Simulation summary

transition-state theory on optB88-vdW//r²SCAN+rVV10 gives RuO4 adsorbed on a full inhibitor layer of ethanethiol (bound by EtSH → C2H5S* + ½ H2; 6.3 per nm²) on bare Ru(0001) (1.57 nm² cell, gas at 10 Pa) (remark: not checked against measurements; each molecule is taken to wait as the bound ion; it binds more strongly between the inhibitors; the adsorbed precursor is ionized, so this holds only at about one per cell; with estimated vibrations) a log10 of the equilibrium fractional coverage by the intact molecule, ignoring reactions (250 °C) of -1.1.
transition-state theory on ωB97M-V//r²SCAN+rVV10 gives aniline adsorbed on methylated amorphous SiO2 with 2.8 Si-CH3/nm² and 1.4 OH/nm² (model of SiOCH) (cell footprint 1.45 nm², gas pressure set to 10 Pa) (remark: not checked against measurements; one patch of a glass that a learned potential made; the slab may have a lower form) a log10 of the equilibrium fractional coverage by the intact molecule, ignoring reactions (250 °C) of -4.8.
transition-state theory on r²SCAN+rVV10 predicts that Mo(CO)6 adsorbed on a full inhibitor layer of butylphosphonic acid (bound by BuPO3H2 → PC4H10O3* + ½ H2; 5.4 per nm²) on bare (110) face of tungsten (cell footprint 1.48 nm², gas pressure set to 10 Pa) (remark: not checked against measurements; with estimated vibrations) has a log10 of the equilibrium fractional coverage by the intact molecule, ignoring reactions (250 °C) of -8.0.
transition-state theory on optB88-vdW//r²SCAN+rVV10 predicts that Si2H6 adsorbed on amorphous Si3N4 with 4.3 NH2 and 4.3 NH per 100 Å² of surface (cell footprint 1.16 nm², gas pressure set to 10 Pa) (remark: not checked against measurements; one patch of a glass that a learned potential made; the slab has a lower form) has a log10 of the equilibrium fractional coverage by the intact molecule, ignoring reactions (250 °C) of -6.8.